At the optB88-vdW level, SnGeSi2O8 [Cmmm] (+1.6% biaxial strain in the (001) plane) shows a hole mass (harmonic mean over directions) of 1.484 m_e.

According to HSE06@PBE, SiGeN2O [#9] (+2% [100] uniaxial strain, lateral dimensions fixed) has a computed smallest direct gap of 4.943 eV.

According to DFT (r2SCAN), RuCo2Ni2Si10 [R3m] (+3.6% biaxial strain in the (0001) plane, other dimensions held) has a density of states within about 0.4 eV of the Fermi level of 0.316 states/eV per atom.

At the rev-vdW-DF2 level, NbTaSTe3 [#156] shows a volume of 25 Å³/atom.

At the vdW-DF-cx level, PbHfO3 [#99] shows a formation energy of -2.8 eV/atom.

According to DFT-PBEsol, FePtCo6 [#123] ([001]–[100] shear strain: +1.8%) has a density of states within about 0.2 eV of the Fermi level of 1.182 states/eV per atom, a spin polarisation near the Fermi level of -60.15 %, a largest spin moment on one atom of 2.541 μB, an energy relative to the unstrained cell of 1.658 meV/atom and a shear stress of 2.653 GPa.

According to DFT-PBE, Tl3Mg [#194] (uniaxial strain ∥ [11-20]: +3%) has a volume of 28 Å³/atom.

At the DFT (r2SCAN) level, W3Zr4MoSi8 [#6] shows a computed band gap of 0.0 eV.